When a neutral vacancy on the Sb sublattice (6-fold site) in Bi2SbTe3 (space group P3m1, #156) (calculated in a cell of 36 atoms) is calculated with PBE+D3(BJ), the average outward relaxation of the first-neighbor shell around the defect is -0.022 Å and the maximum displacement of a host atom from its unrelaxed position is 0.144 Å.
When a neutral vacancy on the Ge sublattice (site 1 of 3) in Sn5SiGe6 (space group P31m, #157) (calculated in a cell of 36 atoms) is calculated with DFT-r2SCAN, the average outward relaxation of the first-neighbor shell around the defect is -0.207 Å and the maximum displacement of a host atom from its unrelaxed position is 0.438 Å.